First-principles data

## BAl2N2As in P3m1
SevenNet-0 (machine-learned potential) results
elastic constant C44: 44.63 GPa
Poisson's ratio (Hill average): 0.336
longitudinal speed of sound in a polycrystal: 7.804 km/s
transverse speed of sound in a polycrystal: 3.883 km/s
elastic Debye temperature: 567.2 K

## Zn2Pt3 in R-3m
PET-OMat-S (machine-learned potential) results
elastic constant C44: 23.04 GPa
Poisson's ratio (Hill average): 0.380
longitudinal speed of sound in a polycrystal: 3.690 km/s
transverse speed of sound in a polycrystal: 1.622 km/s
elastic Debye temperature: 220.3 K

## Hf2 Ir3 Y2 in R3̄m, rhombohedral
SevenNet-0 (machine-learned potential) results
remark: doubtful: it relaxed to a cell whose proportions differ from the given one's by over 8%
elastic constant C44: 31.40 GPa
Poisson's ratio (Hill average): 0.361
longitudinal speed of sound in a polycrystal: 3.065 km/s
transverse speed of sound in a polycrystal: 1.431 km/s
elastic Debye temperature: 170.8 K

## Co1 La1 Pb1 in P4/nmm, tetragonal
DFT (LDA) results
elastic constant C44: -3.08 GPa
largest spin moment on one atom: 0.705 μB
magnetocrystalline anisotropy (positive for an easy axis): -0.164 meV/atom
magnetocrystalline anisotropy per volume (positive for an easy axis): -1.130 MJ/m³
orbital moment of the most magnetic element: 0.086 μB

## Al5 Mn2 Mo1 in I4/mmm, tetragonal
SevenNet-l3i5 (machine-learned potential) results
elastic constant C44: 59.13 GPa
Poisson's ratio (Hill average): 0.359
longitudinal speed of sound in a polycrystal: 6.296 km/s
transverse speed of sound in a polycrystal: 2.956 km/s
elastic Debye temperature: 411.6 K

## Cu3Au-type HfIr₃, under 2 GPa
DFT-PBEsol results
elastic constant C44: 235.1 GPa
Poisson's ratio (Hill average): 0.270
longitudinal speed of sound in a polycrystal: 5.143 km/s
transverse speed of sound in a polycrystal: 2.888 km/s
elastic Debye temperature: 388.2 K

## Mo1 Ru8 in I4/mmm, tetragonal
MACE-MPA-0 (machine-learned potential) results
elastic constant C44: 236.1 GPa
Poisson's ratio (Hill average): 0.255
longitudinal speed of sound in a polycrystal: 6.949 km/s
transverse speed of sound in a polycrystal: 3.985 km/s
elastic Debye temperature: 544.0 K

## Ag3 F7 Ge1 in R3m, rhombohedral
PET-MAD-S 1.6 (machine-learned potential) results
elastic constant C44: 16.99 GPa
Poisson's ratio (Hill average): 0.387
longitudinal speed of sound in a polycrystal: 3.748 km/s
transverse speed of sound in a polycrystal: 1.612 km/s
elastic Debye temperature: 230.1 K

## La2PdZnSb2O2 in P-4m2
MACE-MPA-0 (machine-learned potential) results
elastic constant C44: 31.44 GPa
Poisson's ratio (Hill average): 0.334
longitudinal speed of sound in a polycrystal: 4.056 km/s
transverse speed of sound in a polycrystal: 2.027 km/s
elastic Debye temperature: 246.0 K

## Hf5BSn3 in P63/mcm
SevenNet-0 (machine-learned potential) results
elastic constant C44: 43.91 GPa
Poisson's ratio (Hill average): 0.328
longitudinal speed of sound in a polycrystal: 3.918 km/s
transverse speed of sound in a polycrystal: 1.982 km/s
elastic Debye temperature: 243.2 K

## YMn2SnSi in I4mm
MACE-MPA-0 (machine-learned potential) results
remark: not the ground state
elastic constant C44: 68.40 GPa
Poisson's ratio (Hill average): 0.250
longitudinal speed of sound in a polycrystal: 4.800 km/s
transverse speed of sound in a polycrystal: 2.773 km/s
elastic Debye temperature: 348.3 K

## Co4 Fe5 Ni1 in P4/m, tetragonal
MACE-MPA-0 (machine-learned potential) results
elastic constant C44: 140.5 GPa
Poisson's ratio (Hill average): 0.299
longitudinal speed of sound in a polycrystal: 6.292 km/s
transverse speed of sound in a polycrystal: 3.372 km/s
elastic Debye temperature: 494.1 K

## Pd2 Si3 in P6₃/mmc, hexagonal
PET-OMAD-S (machine-learned potential) results
elastic constant C44: 43.95 GPa
Poisson's ratio (Hill average): 0.382
longitudinal speed of sound in a polycrystal: 5.581 km/s
transverse speed of sound in a polycrystal: 2.441 km/s
elastic Debye temperature: 328.5 K

## Ir3 Zn2 in R3̄m, rhombohedral
PET-OMat-S (machine-learned potential) results
elastic constant C44: 65.33 GPa
Poisson's ratio (Hill average): 0.313
longitudinal speed of sound in a polycrystal: 4.627 km/s
transverse speed of sound in a polycrystal: 2.412 km/s
elastic Debye temperature: 331.0 K

## Ag2 Al1 Ti1 in Fm3̄m, cubic
DFT-r2SCAN results
elastic constant C44: 80.28 GPa
Poisson's ratio (Hill average): 0.387

## Cu2 Hg1 Se4 Si1 in I4̄2m, tetragonal
MACE-MPA-0 (machine-learned potential) results
elastic constant C44: 29.12 GPa
Poisson's ratio (Hill average): 0.340
longitudinal speed of sound in a polycrystal: 3.759 km/s
transverse speed of sound in a polycrystal: 1.852 km/s
elastic Debye temperature: 216.5 K